amorphous HfO<sub>2</sub> with a surface fluorine density of 6.7 nm⁻², surface Hf atom (bonded to 6 O, and to Cl of the adsorbate; 3.9 Å below the adsorbate-free surface's top heavy atom) beside intact adsorbed ZrCl4, coverage 0.84 per nm² by r²SCAN ΔSCF on r²SCAN+rVV10 geometries (remark: its lab check passed, but had no case like this; one small patch, and a learned potential made the glass; the surface is metastable, as it has a lower form; its calibration, in a metal, may not carry over; a bond of the surface opens; less sure for a transition metal in a compound) -> E<sub>B</sub>(Hf 4f7/2) (adsorbate-free surface E<sub>vac</sub> = 0, calibrated to one experimental line) 22.44 eV